BaSrTi2O6 in Imm2 by PBEsol → longest Ti–X distance (X = first-shell neighbor) 2.080 Å
Al₆TaTi in Cmmm, +1.5% (010) biaxial strain by r2SCAN → longest Ti–X distance (X = first-shell neighbor) 2.876 Å, relative change in the (010) interplanar spacing -0.617 %
HfZrTi2Si8 in Amm2, -1% biaxial strain in the (001) plane by r2SCAN → longest Ti–X distance (X = first-shell neighbor) 2.781 Å, relative change in the (001) interplanar spacing 0.814 %
TiHfPbSrO₆ in Pmmm by PBEsol → longest Ti–X distance (X = first-shell neighbor) 2.015 Å
TiGeSi₂N₄O₂ in P1, ε_[010] = -1%, uniaxial by PBEsol → longest Ti–X distance (X = first-shell neighbor) 1.921 Å, ⟨ε_⊥⟩ 0.221 %
titanium monosilicide in Cmmm, ε_[100] = -1%, uniaxial by PBE → longest Ti–X distance (X = first-shell neighbor) 2.845 Å, ⟨ε_⊥⟩ 0.445 %
VTi₂WS₈ in Cmm2, +2.4% (001) biaxial strain by r2SCAN → longest Ti–X distance (X = first-shell neighbor) 2.552 Å, relative change in the (001) interplanar spacing -1.582 %
hafnium titanate in Pmmm by r2SCAN → longest Ti–X distance (X = first-shell neighbor) 2.044 Å
TiPbO₄ in Cmmm, +2.4% (001) biaxial strain by LDA → longest Ti–X distance (X = first-shell neighbor) 1.979 Å, relative change in the (001) interplanar spacing -1.585 %
Ti₂PbSrO₆ in Pmm2, ε_[010] = +2.4%, uniaxial by PBE → longest Ti–X distance (X = first-shell neighbor) 2.058 Å, ⟨ε_⊥⟩ -2.070 %
VTiNb₂O₈ in Pmmm, +1.5% (001) biaxial strain by PBEsol → longest Ti–X distance (X = first-shell neighbor) 2.016 Å, relative change in the (001) interplanar spacing -0.710 %
TiHfSi₂ in P2₁/m, +1.6% (001) biaxial strain by PBEsol → longest Ti–X distance (X = first-shell neighbor) 2.838 Å, relative change in the (001) interplanar spacing -1.320 %